Crystal	Symmetry	Case	Method	Result	experimental value
CdZn<sub>5</sub>O<sub>6</sub>	P3m1	-1% biaxial strain in the (0001) plane	GGA-PBE	ε<sub>⊥</sub> (normal to the (0001) plane) 0.894 %	-
TiSiO<sub>4</sub> (titanium orthosilicate)	Pmn2<sub>1</sub>	-	GGA-PBE	electron effective mass m* 1.17 m_0	-
3R-WS2	R3m	-	HSE06@PBE	calculated min. direct gap 2.503 eV	smallest direct gap = 2.06 eV (3R, 77 K, A exciton transition energy, exciton binding not added)
HfTaC<sub>2</sub>	R-3m	-	MACE-MPA-0 (machine-learned potential)	average volume per atom 12 Å³ per atom	-
4H-silicon carbide	-	-0.8% biaxial strain in the (11-20) plane	GFN1-xTB (tight binding)	m<sub>h</sub>* (harmonic average over directions) 1.033 m_0; strain energy per atom 2.079 meV per atom; average in-plane normal stress (+ tensile, − compressive) -3.706 GPa	unstrained SiC (4H, P63mc): hole mass = 1 m_e (density-of-states)
Y<sub>2</sub>AlN<sub>3</sub>	P-3m1	at 8 GPa	LDA	calculated energy band gap 0.2 eV	-
ordered Ge<sub>0.5</sub>Si<sub>0.5</sub>O<sub>2</sub>	P-42<sub>1</sub>m	+2% biaxial strain in the (001) plane	PBE+D3(BJ)	calculated energy band gap 2.8 eV	-
Ca<sub>2</sub>BiNbO<sub>6</sub>	Pmm2	-	MS2	calculated min. direct gap 2.056 eV	-
W<sub>5</sub>Mo<sub>2</sub>N<sub>7</sub>	P-6m2	-1% uniaxial strain along [0001]	GGA-PBEsol	calculated energy band gap 0.0 eV	-
CoNi<sub>3</sub>Ge<sub>2</sub>Si<sub>2</sub>	P4mm	-0.8% uniaxial strain along [001]	GGA-PBEsol	average volume per atom 12 Å³ per atom	-
ordered Sc<sub>0.25</sub>Ga<sub>0.5</sub>Al<sub>0.25</sub>N	P-42m	+1% biaxial strain in the (001) plane	PET-OMAD-S (machine-learned potential)	strain energy per atom 1.569 meV per atom; average in-plane normal stress (+ tensile, − compressive) 2.057 GPa	-
ordered W<sub>0.5</sub>Mo<sub>0.5</sub>Se<sub>1.5</sub>Te<sub>0.5</sub>	P3m1	-2.25% uniaxial strain along [1-100], other dimensions held	PBE+D3(BJ)	lowest zone-center optical phonon frequency (negative if imaginary) 30.64 1/cm	-
HfSi (hafnium monosilicide)	Pm-3m	-	MACE-MPA-0 (machine-learned potential)	formation energy per atom -0.3 eV/atom	HfSi (Pnma): formation enthalpy = -34 kcal/mol (298 K, listed as formation energy)
PbC<sub>5</sub>	P3m1	-	PET-MAD-S 1.6 (machine-learned potential)	average volume per atom 10 Å³ per atom	-
Co<sub>15</sub>Al<sub>4</sub>	P4/mmm	-	LAK	calculated energy band gap 0.0 eV	-
Ni<sub>4</sub>MgPb	P-6m2	at 10 GPa	GGA-PBEsol	electronic DOS in a window of about ±0.2 eV centered on the Fermi energy 0.630 states/eV per atom	-